Computed values

crystal, space group, case, theory, remark, result
MoOCl₄ on CO-precovered Mo(110) (5.3 CO/nm²), -, in-plane cell area 1.12 nm², rev-vdW-DF2, this method missed its lab check on clean surfaces; a pose with a barely broken bond is lower; an adsorbed state may be short-lived; it may split as it lands, adsorption energy (negative values indicate binding) -5.10 eV; change in adsorption energy relative to the clean surface (positive = weaker binding) 0.97 eV
Cu2O, Pn-3m, "Zn on Cu's site next to a vacancy of O, in its lowest form at each charge", HSE06 hybrid DFT, the supercell may bias an open shell's anisotropy; not checked against measurements, "hydrostatic strain-induced shift in formation energy for charge state q = 0 at ΔV/V = -1.5% -156 meV; hydrostatic strain-induced shift in formation energy for charge state q = 0 at ΔV/V = +1.5% 140 meV; strain-induced change in formation energy of the defect in charge state 0, most favourable orientation, (001) biaxial strain of -2% -61 meV; strain-induced change in formation energy of the defect in charge state 0, most favourable orientation, (001) biaxial strain of +2% 54 meV; formation energy at -1% strain under [110] uniaxial stress relative to the unstrained crystal, charge state 0, energetically most favourable orientation -14 meV; formation energy at +1% strain under [110] uniaxial stress relative to the unstrained crystal, charge state 0, energetically most favourable orientation 5 meV"
iPrOH adsorbed on bare monoclinic HfO2(001), -, "coverage 0.95 per nm², reacted: split into C3H7O (on Hf) and H (on O), 1 O-H bond opened", rev-vdW-DF2//r2SCAN+rVV10, "the surface is metastable, as it has a lower form; other products may be lower", energy change on reactive adsorption of the gas-phase molecule (negative if exothermic) -2.62 eV
amorphous In-Zn mixed oxide with a molar In-to-Zn ratio of 1:2, -, "Zn atom (bonded to 4 O; 2.34 Å from the defect) at interstitial H (charge +1; as a hydroxyl; nearest metals Zn at 2.3 Å, Zn at 2.4 Å, In at 2.5 Å, Zn at 2.5 Å and Zn at 2.6 Å)", LAK on r2SCAN geometries, such values missed their lab check; a learned potential made the glass, ⁶⁷Zn NQCC (C_Q) -13.3 MHz